DFT results

Calculations on CuCrSbO₆ (P4₂nm, No. 102) with r2SCAN+U yield a V/N of 10 Å3/atom.